{"formula": "a free-standing (0001) film of 8 cation layers cut from α (corundum, R-3c) Al2O3", "case": "indexed on a 4.8 × 4.8 × 13.0 Å cell, with 2 HF taken up on each face per 20 Å² cell", "xc": "r²SCAN+rVV10", "remark": "not checked against measurements; sensitive to the arrangement of H", "average bond length of H2O bonded to 1 cation on the surface with the higher vacuum level [Å]": 1.94, "mean QTAIM charge of H2O bonded to 1 cation at the surface with the higher vacuum energy level [e]": 0.00}